Computed values

Q: What does r2SCAN+rVV10 give for the A15 Nb$_{3}$Au (100)/Pu2C3-type Y$_{2}$C$_{3}$ (100) interface?
A: The work of separation per unit area is 2.79 J/m², the shortest interfacial contact distance is 2.06 Å and the CPD is 0.15 eV.

Q: What does r2SCAN+rVV10 give for ZrSSe on WSe2?
A: The interface binding energy is 15.67 meV/Å^2, the interface spacing is 3.447 Å and the interfacial dipole step ΔV is 0.117 eV.

Q: What does r2SCAN+rVV10 with HSE06 band edges give for CrB-type NiB (010) on a tetragonal Sr$_{4}$P$_{2}$O (001) substrate (remark: this method failed a lab check: a barrier's change between two metals on one substrate)?
A: The E$_{c}$ − E$_{F}$ at the interface is 0.58 eV and the E$_{F}$ − E$_{v}$ at the interface is 1.32 eV.

Q: What does r2SCAN with HSE06 band edges give for the diamond (110)/NiP interface (remark: this method failed its lab check)?
A: The E$_{c}$ − E$_{F}$ at the interface is 4.10 eV and the E$_{F}$ − E$_{v}$ at the interface is 1.20 eV.